Calculated properties

compound  system  functional  remark  Ni 2p3/2 BE shift from Ni with 4 bonded C neighbors in Ni(CO)4 vapor (WF of the adsorbate-free surface added) [eV]
pristine TiN(100)  Ni atom (in C5H5Ni; bonded to 5 C, and to N of the surface) of reacted NiCp2 (split into C5H5Ni (on N) and C5H5 (on Ti)), coverage 0.86 per nm²  PBEsol ΔSCF on r2SCAN+rVV10 geometries  not checked against measurements; other products may be lower; less sure for a transition metal in a compound  -6.12